Calculated properties

At the r2SCAN meta-GGA level, an Al-on-Mo substitution (Al_Mo) in A15 Mo3Sn (1 out of 24) shows a lattice parameter a of 5.095 angstrom, a mean dopant–neighbour distance over the 14 closest atoms of 2.963 angstrom and a per-atom volume change ΔV/V0 of 0.055 %.